HSE06+D3 predicts that rhombohedral ordered In0.5Ga0.5Te (R3m, No. 160) has a formation energy from the elements of -0.36 eV/atom.
Boltzmann equation in PET-MAD, on a structure that the potential relaxed and DFT didn't gives trigonal Mg2ZnSbAs (P3m1, No. 156) (temperature: 300) a fractional contribution of the wave-like channel to κ_ph at room temperature from the BTE using a machine-learning potential (MLP) of 12.89 %, a MLIP-BTE ratio of four-phonon to total scattering for heat-conducting modes at room temperature of 10.6 %, a MFP below which phonons contribute 50% of κ_lat at room temperature (ML potential, BTE) of 6.7 nm, a κ_L along a at room temperature (MLIP, BTE) of 1.35 W/mK, a MLIP-based phonon thermal conductivity in the b direction at room temperature from Boltzmann transport theory of 1.35 W/mK and a c-axis lattice thermal conductivity at room temperature from the Boltzmann transport equation with a machine-learned potential of 1.00 W/mK.
r2SCAN gives a (110)-oriented tetragonal RbBa2TiO4F surface (I4/mcm, No. 140) a surface energy σ of 0.69 J/m².
HSE06 gives Al4Si3N8 (R3m) a formation energy from the elements of -1.08 eV/atom.
r2SCAN predicts that tetragonal intermetallic ScTiPd3 (I4mm, No. 107) has a mass density of 8.42 g/cm3, a formation energy ΔE_cp relative to the most competing phases of 21 meV/atom, an atomisation energy per atom of 4.95 eV/atom and a D(E_F) of 0.48 per eV per atom.
r2SCAN predicts that hexagonal scandium zirconium tin boride Sc2Zr3Sn3B (P63/mcm, No. 193) (remark: the magnetic order is undecided) has a maximum atomic magnetic moment μ_max of 0.27 μB, a μ_0M_s of 0.00 T, an unsigned degree of spin polarisation at E_F of 0.00 % and an energy of the lowest non-ferromagnetic order relative to the ferromagnetic state of -4 meV per magnetic atom.
r2SCAN gives rhombohedral lutetium iron cobalt arsenide LuFe3CoAs12 (R-3, No. 148) a V/N of 16.5 A^3/atom.
r2SCAN gives tetragonal zinc beryllium telluride ZnBeTe2 (I-42d, No. 122) (temperature: 300) a κ_L along c at room temperature (r2SCAN-BTE) of 15.13 W/mK.
perturbation theory (r²SCAN) predicts that cubic lithium titanium iridium silicide LiTiIrSi (F-43m, No. 216) (temperature: 900, bands: hse06, carriers: holes, doping: 19) has a high-frequency dielectric constant ε_∞ used in the AMSET calculation of 16.6.
r²SCAN+rVV10 gives orthorhombic Cs3SbTe4 (Pnma, No. 62) a bulk modulus K of 12 GPa.
r2SCAN gives tetragonal copper gold vanadium selenide Cu2AuVSe4 (P-42m, No. 111) a mass density of 6.13 g/cm3, a formation energy ΔE_cp relative to the most competing phases of 32 meV/atom and an atomisation energy per atom of 3.73 eV/atom.
r²SCANh gives rhombohedral zinc titanium oxide ZnTi3O7 (R3, No. 146) a magnetic moment of 0.00 μB per atom.